First-principles data

Task: estimate the DFT (PBEsol) result for the point defect Ga$_{Mg}$ in Ca$_{2}$MgAg$_{4}$Al$_{3}$ (P-4m2, tetragonal) (1 of 4 replaced).
Answer: density of states within about 0.4 eV of the Fermi energy 0.508 states/eV per atom

Task: estimate the MS0 result for BaSr$_{3}$Pd (Pm-3m, cubic).
Answer: density of states within about 0.4 eV of the Fermi energy 0.818 states/eV per atom

Task: estimate the hybrid DFT (HSE06) result for the point defect Cl$_{O}$ in Sc$_{2}$Ti$_{2}$Sn$_{2}$O (I4/mmm, tetragonal) (1 of 5 replaced) (remark: doubtful: the cells may differ in a second way, such as a distortion that only some of them made, so their differences needn't come from the stated change).
Answer: density of states within about 0.4 eV of the Fermi energy 0.525 states/eV per atom

Task: estimate the optB86b-vdW result for Y$_{2}$Pd$_{6}$Sb$_{3}$ (P-62m, hexagonal).
Answer: density of states within about 0.4 eV of the Fermi energy 0.441 states/eV per atom

Q: What does DFT (PBEsol) give for LaPdAg$_{2}$In$_{4}$ (R-3m, rhombohedral)?
A: The density of states within about 0.4 eV of the Fermi energy is 0.420 states/eV per atom.

Task: estimate the DFT (PBEsol) result for Zr$_{2}$Te (C2/m, monoclinic).
Answer: density of states within about 0.4 eV of the Fermi energy 0.865 states/eV per atom

Task: estimate the r²SCAN+SOC result for vacancy-ordered double perovskite potassium hexabromoosmate(IV).
Answer: density of states within about 0.4 eV of the Fermi energy 0.299 states/eV per atom, highest spin magnetic moment among all atomic sites 1.341 μB and maximum on-site orbital magnetic moment (absolute value) 0.415 μB

Q: What does hybrid DFT (HSE06) give for the neutral point defect V$_{Ti}$ in Hf$_{2}$TiSi$_{2}$ (P4/mbm, tetragonal) (30-site supercell)?
A: The density of states within about 0.4 eV of the Fermi energy is 0.536 states/eV per atom.

Task: estimate the BEEF-vdW result for CaYRh$_{4}$Ge$_{4}$ (Cmmm, orthorhombic).
Answer: density of states within about 0.4 eV of the Fermi energy 0.480 states/eV per atom

Q: What does MS-B86bl give for the point defect Ni$_{Cr}$ in WCr$_{2}$ (Fd-3m, cubic) (1 of 16 replaced)?
A: The density of states within about 0.4 eV of the Fermi energy is 1.134 states/eV per atom.

Q: What does rev-vdW-DF2 give for the neutral point defect V$_{Sn}$ in LaSnSe (I4/mmm, tetragonal) (30-site supercell)?
A: The density of states within about 0.4 eV of the Fermi energy is 0.561 states/eV per atom.

Q: What does DFT (r2SCAN) give for the point defect Pt$_{Ni}$ (next to 2 Cr, 2 Fe and 8 Ni) in CrFeNi$_{6}$ (P4/mmm, tetragonal) (1 of 24 replaced)?
A: The density of states within about 0.4 eV of the Fermi energy is 0.831 states/eV per atom, the spin polarisation in the vicinity of the Fermi level is 11.04 %, the net spin magnetisation per cell is 38.37 μB and the highest spin magnetic moment among all atomic sites is 3.230 μB.

Q: What does MS-PBEl give for Hf substituting for Zr in ScZrF6 (Fm-3m) (1 in 4)?
A: The density of states within about 0.4 eV of the Fermi energy is 0.578 states/eV per atom.

Q: What does DFT (r2SCAN) give for Ge3SiC (Cm)?
A: The density of states within about 0.4 eV of the Fermi energy is 0.042 states/eV per atom.

Task: estimate the hybrid DFT (HSE06) result for Bi substituting for Cu (site 1 of 3) in Cu2C3S3 (P-1) (12.5% Bi).
Answer: density of states within about 0.4 eV of the Fermi energy 0.115 states/eV per atom

Q: What does rVV10 give for Hf2Pt3Ni3 (P63/mmc)?
A: The density of states within about 0.4 eV of the Fermi energy is 0.218 states/eV per atom.

Q: What does MS1 give for SrPd$_{2}$Bi (Pna2$_{1}$, orthorhombic)?
A: The density of states within about 0.4 eV of the Fermi energy is 0.321 states/eV per atom.

Task: estimate the mBEEF result for Co$_{2}$Ga$_{2}$Sn (P-3m1, trigonal).
Answer: density of states within about 0.4 eV of the Fermi energy 0.715 states/eV per atom

Q: What does DFT (LDA) give for a neutral Ga vacancy in Sc3Ga (Pm-3m) (32-atom cell)?
A: The density of states within about 0.4 eV of the Fermi energy is 1.495 states/eV per atom.

Q: What does TM give for Pt$_{5}$Pd$_{2}$Zn (C2/m, monoclinic)?
A: The density of states within about 0.4 eV of the Fermi energy is 0.994 states/eV per atom.

Q: What does DFT (LDA) give for the neutral point defect V$_{W}$ (site 3 of 3) in Ta$_{3}$W$_{2}$Mo (Cmmm, orthorhombic) (36-site supercell)?
A: The density of states within about 0.4 eV of the Fermi energy is 0.774 states/eV per atom.

Q: What does DFT (PBEsol) give for Nb substituting for Mo in VMoSb4 (Cm) (1 in 6)?
A: The density of states within about 0.4 eV of the Fermi energy is 0.497 states/eV per atom.

Q: What does LDA+SOC give for Hf$_{4}$Cu$_{4}$Ge$_{2}$Si$_{2}$Bi$_{3}$Sb (Fmm2, orthorhombic)?
A: The density of states within about 0.4 eV of the Fermi energy is 0.274 states/eV per atom.

Task: estimate the HSE12s result for the point defect Al$_{Pt}$ in L10 PtMn (1 of 16 replaced) (remark: doubtful: the run may have ended in a false, metastable or unconverged electronic or spin state).
Answer: density of states within about 0.4 eV of the Fermi energy 0.238 states/eV per atom and highest spin magnetic moment among all atomic sites 4.411 μB

Q: What does BEEF-vdW give for the point defect Br$_{Te}$ in ordered PtSe$_{1.5}$Te$_{0.5}$ (Pm, monoclinic) (1 of 4 replaced)?
A: The density of states within about 0.4 eV of the Fermi energy is 0.356 states/eV per atom.

Q: What does WC give for ordered Hf$_{0.5}$Ti$_{0.5}$Ir$_{2}$Zn (P4/mmm, tetragonal) (remark: doubtful)?
A: The density of states within about 0.4 eV of the Fermi energy is 0.218 states/eV per atom.

Q: What does hybrid DFT (HSE06) give for Pt substituting for Ir (site 2 of 2) in RuIr3 (I4/mmm) (1 in 24)?
A: The density of states within about 0.4 eV of the Fermi energy is 0.672 states/eV per atom.

Task: estimate the HISS result for Y$_{5}$Ir$_{2}$In$_{4}$ (Pbam, orthorhombic).
Answer: density of states within about 0.4 eV of the Fermi energy 0.397 states/eV per atom

Q: What does DFT (r2SCAN) give for V3Mn4Si (R-3m) (remark: doubtful)?
A: The density of states within about 0.4 eV of the Fermi energy is 0.405 states/eV per atom, the spin polarisation in the vicinity of the Fermi level is -70.55 % and the highest spin magnetic moment among all atomic sites is 1.397 μB.

Q: What does hybrid DFT (HSE06) give for the point defect Tl$_{Al}$ in ScFe$_{4}$Ga$_{4}$Al$_{4}$ (I4/mmm, tetragonal) (doped with 25% thallium)?
A: The density of states within about 0.4 eV of the Fermi energy is 0.316 states/eV per atom, the spin polarisation in the vicinity of the Fermi level is -27.87 %, the net spin magnetisation per cell is 9.444 μB and the highest spin magnetic moment among all atomic sites is 2.659 μB.

Task: estimate the HISS result for WMoSn (I4/mmm, tetragonal).
Answer: density of states within about 0.4 eV of the Fermi energy 0.238 states/eV per atom

Task: estimate the hybrid DFT (HSE06) result for the point defect Co$_{Ta}$ in TaMoN (P4/nmm, tetragonal) (1 of 8 replaced).
Answer: density of states within about 0.4 eV of the Fermi energy 0.244 states/eV per atom, spin polarisation in the vicinity of the Fermi level -9.68 %, net spin magnetisation per cell 3.285 μB and highest spin magnetic moment among all atomic sites 2.321 μB